Calculated properties

Formula; Case; Theory; Remark; Electric quadrupole coupling constant C_Q of the O-17 nucleus [MHz]
amorphous oxide of In and Zn in the atomic ratio 1:2; "O atom (bonded to 1 In and 3 Zn; to 2 In and 2 Zn without the defect; 1.75 Å from the defect) at interstitial H (charge -1; as a hydroxyl; nearest metals Zn at 2.4 Å, Zn at 2.4 Å, In at 2.6 Å, In at 2.7 Å and Zn at 2.7 Å)"; HSE06 on r²SCAN geometries; "such values missed their lab check; a learned potential made the glass; it may ionize in a larger cell; metals trap two of the electrons, and in HSE06 such forms are almost never as stable as charge +1; includes a lasting rearrangement of the glass"; 1.24